Calculated properties

1. triclinic ScZn2SbS5O (space group P1, triclinic): GGA-PBEsol longitudinal speed of sound in a polycrystal 5.375 km/s, transverse speed of sound in a polycrystal 2.694 km/s, elastic Debye temperature 341.4 K
2. orthorhombic In4AlAs2P3 (space group Imm2, orthorhombic): GGA-PBEsol longitudinal speed of sound in a polycrystal 4.762 km/s, transverse speed of sound in a polycrystal 2.590 km/s, elastic Debye temperature 292.8 K
3. monoclinic Ca2Fe3CoSi2P2 (space group C2, monoclinic): GGA-PBEsol longitudinal speed of sound in a polycrystal 7.066 km/s, transverse speed of sound in a polycrystal 4.336 km/s, elastic Debye temperature 589.1 K
4. orthorhombic Ba4SbAs (space group Cmcm, orthorhombic): GGA-PBEsol longitudinal speed of sound in a polycrystal 2.945 km/s, transverse speed of sound in a polycrystal 1.678 km/s, elastic Debye temperature 164.5 K